PdNiO₂ [R3̄m] ((0001) in-plane biaxial strain of +1%) was studied in r2SCAN, where its strain normal to the (0001) plane equals -0.537 %. CrIr5 [Cmmm] (on the lattice of CrCu5) was studied in r2SCAN, where its density of states within about 0.2 eV of the Fermi level equals 0.721 states/eV per atom. Within LDA, Mg₂Ti₄CN [P3̄m1] is found to have a density of states within about 0.2 eV of the Fermi level of 0.742 states/eV per atom. ZrGe [Pnma] was studied in PET-MAD-S 1.6 (machine-learned potential), where its energy of formation equals -0.88 eV per atom. MoPt₂ [I4/mmm] (at the lattice parameters of TaPt₂) was studied in optB86b-vdW, where its mean Fermi velocity equals 2.133 10⁵ m/s. LaAgNiZn [R3m] was studied in LDA, where its energy of formation equals -0.25 eV per atom. SrPtPb₃ [I4mm] (P = 5 GPa) was studied in BEEF-vdW, where its density of states within about 0.2 eV of the Fermi level equals 0.361 states/eV per atom. VFeSb [P6₃/mmc] (-1.5% [11̄00] uniaxial strain) was studied in HSE06 (remark: doubtful), where its net moment equals 1.25 μB per atom.